First-principles data

B3LYP-D4/C-PCM run on intermediate in the aqueous cleavage of the Ge-O bond of GeH2(GeH3)-OH (a cluster model of germanium) by water, 3 further explicit waters, in pure water, associative path; at this point: adduct finished: r(Ge–O_leaving) = 2.162 angstrom
r2SCAN+rVV10 run on (100) surface of β-ZrF4, reaction Zr(CH3COO)3* + F* → Zr vacancy + ZrF(CH3COO)3(g) at a top Zr atom (originally bonded to 6 F), surface unit cell of 1.54 nm² (remark: not checked against measurements) finished: desorption energy of the volatile etch product = 5.10 eV
BEEF-vdW on rev-vdW-DF2 geometries run on bare NiAl(110), ordered monolayer of the amine C18H39N (R-NH2 → RNH2*, R = octadecyl), 3.46 molecules per nm², 2 per cell (remark: this kind of calculation missed its lab check; such changes were mostly too negative) finished: ΔΦ = -2.46 eV
PBEsol run on indium phosphide InP in F-43m, #216, ordered alloy with Ga on 1 of 8 In sites, cell formula In7GaP8, SG F-43m, charge 0, tensile axis [111], other σij = 0 finished: true tensile stress σ at ε = 14.3% = 12.0 GPa, true tensile stress σ at ε = 15% = 12.0 GPa, true tensile stress σ at ε = 15.6% = 11.9 GPa, true tensile stress σ at ε = 16.2% = 11.7 GPa, true tensile stress σ at ε = 17.5% = 11.3 GPa